Calculated properties

crystal & symmetry & system & method & remark & result \\
\hline
dissociative electron attachment to gas-phase CoFCl yielding F⁻ and CoCl & - & - & B2GP-PLYP-D3(BJ)//ωB97X-D3(BJ) & not checked against measurements; spin-contaminated; an electronic state is unsure & thermochemical threshold E$_{th}$(0 K) 2.13 eV \\
fcc metallic silver & - & r2SCAN structure & r²SCAN + SOC + Boltzmann transport with a constant relaxation time & the same calculation in r2SCAN missed its lab check on Hall coefficients for a constant mean free path & ordinary R$_{H}$ at 295 K (low-field limit, negative if electron-like) -0.852 ×10⁻¹⁰ m³/C \\
formation of Mo(NH)Br$_{3}$* and H* from Mo(NH$_{2}$)Br$_{3}$* on the Mo/N-terminated β-Mo$_{2}$N(001) slab & - & - & rev-vdW-DF2 & this method puts whole depositions too far uphill; the program warned about an electronic state & Δ$_{r}$E for separately adsorbed species 0.01 eV \\
wurtzite GaN & P63mc & interstitial Ni, charge +2, spin 1, about C3v symmetry, nucleus: Ga with 4 N at 1.91 to 2.01 Å and 1 Ni at 2.63 Å, 2.63 Å from the atom with the most spin, mean of 3 alike & DFT-HSE06 & the sign means little, as η is near 1 & e²qQ/h for ⁶⁹Ga 23.5 MHz; η 0.93 \\